{"compound": "O15 Pa5 Tl4", "space_group": "P4/mmm, no. 123", "method": "r2SCAN", "formation enthalpy [eV/atom]": -2.96}
{"compound": "Ba1 O7 Si3", "space_group": "P21/c, no. 14", "method": "HSE06", "magnetic moment [μB per atom]": 0.00}
{"compound": "Br1 La3 O2 Ru1 Sb1 Si1", "space_group": "P4/nmm, no. 129", "method": "r2SCAN", "surface energy weighted by Wulff facet area fractions [J/m²]": 0.29, "relative area of the most exposed facet family in the Wulff construction [%]": 82, "flatness of the Wulff construction": 8.55, "elongation of the Wulff shape": 1, "particle sphericity from the Wulff construction": 0.48}
{"compound": "As2 Cu5", "space_group": "R-3m, no. 166", "method": "r2SCAN", "density [g/cm³]": 7.11, "formation energy with respect to competing phases [meV atom⁻¹]": 80, "energy of cohesion [eV/atom]": 3.53, "N(EF) [per eV per atom]": 0.40, "observed": "As2 Cu5 (koutekite, hexagonal, P63/mmc): density 8.48 g/cm³ (measured specific gravity)"}
{"compound": "Ba3 Bi4 Hf4 K5 O24", "space_group": "P-42m, no. 111", "method": "r2SCAN", "formation enthalpy [eV/atom]": -2.35}
{"compound": "hexagonal ZrP", "space_group": "P63/mmc", "method": "r2SCAN", "formation enthalpy [eV/atom]": -1.56}
{"compound": "Ca3 Mo1 O6(112) surface", "space_group": "P21/c, no. 14", "method": "r2SCAN", "ionization energy [eV]": 5.68}
{"compound": "CaMg4Zn", "space_group": "P-6m2", "method": "revTPSS", "theoretical VBM–CBM gap [eV]": 0.00}
{"compound": "strontium ferrate(VI)", "space_group": "Pnma, no. 62", "method": "r2SCAN", "magnetic moment [μB per atom]": 0.00}
{"compound": "Hg8 Mn1 P14 S1", "space_group": "Cm, no. 8", "method": "r2SCAN+rVV10", "bulk elastic modulus [GPa]": 33}
{"compound": "Be2 Cl4 S3 Se3 Sn3", "space_group": "P-1, no. 2", "method": "HSE06", "theoretical direct gap Eg^dir [eV]": 1.99}
{"compound": "C11 Ta9 Zr4", "space_group": "P-1, no. 2", "method": "r2SCAN", "modulus of elasticity in shear [GPa]": 173, "modulus of elasticity in tension [GPa]": 421}